Crystal & Space group & Theory & Volume [Å³/atom] \\
\hline
Sr2CoO3 & Immm & DFT-HSE06 & 14.3 \\